In₃AsSe₃ in P3m1, #156 / PBE with spin-orbit coupling / GGA-PBE inversion energy Δ_inv (negative for inverted band order) -0.24 eV
TiGe₂O₆ in P3̄1m, #162, NSP calculation / r2SCAN+rVV10 / formation energy -2.3 eV/atom
Ba₂NaO in Cmme, #67 / r2SCAN+rVV10 / net spin moment 0.0 Bohr magnetons per atom
PtIrLi₂ in R3̄m, #166 / r2SCAN+rVV10, from the Fermi surface / mean plasma energy ħω_p 6.83 eV
NaTh2Se4S2 in Immm / r2SCAN+rVV10, from the optical spectrum / Drude plasma energy ħω_p 4.13 eV
CuLi₅As₂ in Pmmn, #59 / r2SCAN+rVV10 / atomic volume 15 Å^3/atom
RuCa₂H₆ in Fm3̄m, #225 / r2SCAN+rVV10 / atomic volume 10 Å^3/atom
RuB in Cmcm, #63 / r²SCAN / atomic volume 10 Å^3/atom